DFT results

| Crystal | Symmetry | Method | Average QTAIM charge of Mn [e] | Average QTAIM charge of Fe [e] | Average QTAIM charge of Pt [e] |
|---|---|---|---|---|---|
| PtFeMn$_{6}$ | No. 123 | DFT (r2SCAN) | 0.32 | -0.32 | -1.60 |